Calculated properties

Crystal  Symmetry  System  Theory  Remark  Result
titanium disilicide (TiSi2)  Fddd, orthorhombic  substrate-free layer, 1.24 nm thick, parallel to the (111) plane, a < b < c setting, 20 atomic layers, Si-terminated on both faces with the cut 0.28 Å above the next Si layer, ordered N adlayer of 4.4 atoms/nm² on the top face, 300 K, current along [10-1]  RPBE on rescaled r2SCAN geometries  not checked against measurements; for the clean film: partly reconstructed from the ideal cut  ballistic conductance normalised by that of the bare film for the same transport direction 0.913
fourth transition state in the aqueous cleavage of the Si-N bond of SiF3-N(SiH3)2 (a cluster model of silicon nitride) by acetic acid  -  3 further explicit waters, etchant at 1 mol/L, associative path; at this point: Si-O forms and 3 H transfers  B3LYP-D4/C-PCM  -  distance between the central Si and the leaving N 1.967 Å; imaginary-mode frequency νi (magnitude) 356 cm-1; length of the partially formed Si-O bond 2.118 Å; angle between the incoming and leaving groups at the reaction center 84 deg
cadmium telluride (CdTe)  F-43m, cubic  Na substituting for Cd at the Cd core of a 30° Shockley partial, Burgers vector 1/6⟨112⟩, line along ⟨110⟩, glide plane (111), core structure: glide set, unreconstructed, one defect per 18.5 Å of line  HSE06 on r2SCAN geometries  the same calculation in r2SCAN missed its lab check in Si; includes the potential of a charged line, which depends on the cell  binding energy to the dislocation in charge state -1 (positive = attractive) 0.65 eV
amorphous indium gallium oxide with an atomic In:Ga ratio of 1:2  -  O atom (neighbours Ga at 1.82 Å (which has 4 O), In at 2.17 Å (5 O), Ga at 2.17 Å (5 O), In at 2.29 Å (6 O)), defect-free quenched configuration #6, spectral broadening 1 eV, measured ZnO peak used as the energy calibration standard  r2SCAN with half a core hole  such values missed their lab check; a learned potential made the glass  O K-edge absorption threshold (taken at a cross-section of 0.25 Mb) 532.07 eV; centroid energy of the O K-edge absorption spectrum between 528 and 548 eV 538.89 eV; photon energy of the 1st of 2 absorption maxima at the oxygen K edge 534.3 eV; hν at the 2nd of 2 O K-edge absorption maxima 538.4 eV
CH2OH adsorbed on Ru(0001) precovered with 1.3 (Cp) per nm²  -  1.59 nm² cell  optB88-vdW//rev-vdW-DF2  the same calculation in rev-vdW-DF2 missed its lab check on clean surfaces; the clean surface's cell may differ in width  ΔE_ads relative to the clean surface (positive = weaker adsorption) 0.04 eV
SiH2(NHtBu)2 adsorbed on Si(110), with one H on each top Si atom  -  non-dissociative adsorption, θ = 0.60 nm⁻²  RPBE-D3//r2SCAN+rVV10  not checked against measurements  E_ads (negative for stable adsorption) -0.50 eV
single fluorine atom on a pristine suspended single-layer 1H-MoS2 membrane  -  at the penetration transition state  r2SCAN+rVV10  bonds of the sheet break open  guest–midplane distance 0.97 Å; F Bader charge -0.72 e; magnetic moment in the PAW sphere of F 0.09 μB; smallest separation between the guest fluorine and any molybdenum atom of the host sheet 2.05 Å; maximal single-atom displacement in the host sheet 0.94 Å; energy cost of deforming the sheet 3.50 eV
an extra Ti atom in organosilicate glass (SiCOH) with CH2 as a quarter of its bridges  -  charge +3, Fermi level at mid-gap, mean over cells' lowest sites  r²SCAN  not checked against measurements; the glass is a bond-switching model  solution energy relative to bulk Ti 5.92 eV; insertion energy relative to an isolated Ti atom 1.27 eV
gaseous Si(NMe2)(OMe)  -  name: (dimethylamido)(methoxo)silicon  binary-encounter-Bethe (BEB) theory on G0W0 levels//ωB97X-D3(BJ)  not checked against measurements  total cross section for ionization by electron impact at 70 eV 16.7 Å²; total cross section for ionization by electron impact at 100 eV 16.2 Å²; total cross section for ionization by electron impact at 200 eV 12.8 Å²; total cross section for ionization by electron impact at 500 eV 7.51 Å²; total cross section for ionization by electron impact at 1000 eV 4.55 Å²
reaction AlH3(N(CH3)3)* → AlH3* + N(CH3)3* on Rh(111) precovered with 2.5 Me-amd per nm²  -  1.57 nm² cell, Me-amd: N,N'-dimethylacetamidinate  harmonic transition-state theory on r2SCAN+rVV10//rev-vdW-DF2  the same calculation in rev-vdW-DF2 missed its lab check on clean surfaces' barriers; it may split as it lands; no saddle, and the path may rise further; the slab's lower magnetic state isn't used; may be too fast, as any rise to the separated fragments isn't counted  log₁₀ of the forward rate constant kf (s⁻¹) at 200 °C 0.5; log₁₀ of the forward rate constant kf (s⁻¹) at 300 °C 3.0; log₁₀ of the forward rate constant kf (s⁻¹) at 400 °C 4.7
3C-SiC  F-43m  B on Si's site next to B on Si's site, 3C polytype, charge -1, spin 1/2, about Cs symmetry, nucleus: Si with 4 C at 1.88 to 1.90 Å, 4.92 Å from the atom with the most spin, mean of 2 alike  r2SCAN on HSE06 geometries  the isotropic part lacks core polarization  ²⁹Si Fermi contact term -10.9 MHz; anisotropic HF interaction constant b for ²⁹Si (defined by A∥ = a + 2b) -2.25 MHz
titanium monosilicide (TiSi)  Pnma, orthorhombic  Co diffusion via vacancies, replacing silicon, paired with a silicon vacancy, with b < c < a  PBEsol on r2SCAN geometries  not checked against measurements  binding energy of the solute–vacancy pair (positive values mean binding) 0.32 eV
O interstitial at SiO2/4H-SiC interfaces on the two polar faces  -  0.3 Å from interface 1 into the 4H-SiC, Si-face (0001) 4H-SiC in contact with SiO2, 1×C + 1×Si bonds for Q = 0, 2×Si bonds for Q = -2  HSE06  one site in one model  spin-only total magnetic moment of the supercell, charge state 0 0.00 μB; length of the shortest bond formed by the O atom, with C, charge state 0 1.438 Å; atomic charge of O in the intrinsic atomic orbital basis, charge state 0 -0.65 e
amorphous mixed oxide of indium, gallium and zinc in the atomic proportions 2:3:1  -  Ga atom (with a share of the trapped electrons; neighbours O at 1.87, 1.89 and 1.93 Å; nearest metal In at 2.69 Å; 1.6 Å from the defect) at an O vacancy (charge 0; the missing O was bonded to 1 In and 2 Ga; nearest metals Ga at 1.6 Å, In at 1.7 Å, Ga at 2.8 Å, Ga at 3.2 Å and Ga at 3.6 Å)  HSE06 ΔSCF on r2SCAN geometries  not checked against measurements; a learned potential made the glass; includes a lasting rearrangement of the glass  Ga 2p XPS binding energy shift vs. the mean over Ga atoms in the defect-free film -0.28 eV
amorphous indium zinc oxide with an atomic In:Zn ratio of 1:1  -  O atom (neighbours Zn at 1.88 Å (which has 4 O), In at 2.01 Å (4 O), In at 2.15 Å (6 O); 2.73 Å from the defect) at an O vacancy holding two H (charge 0; as two H on metals; the missing O was bonded to 3 In and 1 Zn; nearest metals Zn at 1.9 Å, In at 2.1 Å, In at 2.2 Å, In at 2.8 Å and In at 3.0 Å)  HSE06 ΔSCF on r2SCAN geometries  not checked against measurements; a learned potential made the glass  O 1s XPS binding energy shift vs. the mean over O atoms in the defect-free film -0.02 eV
wurtzite GaN  P63mc  N on Ga's site, charge +3, Cs symmetry, local vibrational mode: the 3rd highest of 6  PBEsol at r2SCAN's lattice  -  mode frequency (harmonic) 868 cm-1